| crystal | system | method | remark | result |
|---|---|---|---|---|
| clean Si(001)-(2×1) surface | band of the antisymmetric C-H stretch of CH3 bonded to Si (2 modes per cell) at the reacting site after the step SiH3CH3(g) → SiH2CH3* + H* (at the two atoms of one dimer (bare Si and bare Si)), slab model with a cell area of 2.4 nm² | rev-vdW-DF2 | the product may have lower forms | average bond length for the stretching mode 1.102 Å |
| α-Al2O3(0001) surface without adsorbates | band of the C-H stretch of CH3 bonded to Si (one mode per cell) at the reacting site after the step SiMe3(NMe2) → SiMe3* + NMe2*, slab model with a cell area of 1.4 nm² | r2SCAN+rVV10 | the product may have lower forms | average bond length for the stretching mode 1.092 Å; longitudinal Cartesian force constant between the bonded atoms 30.6 eV/Å² |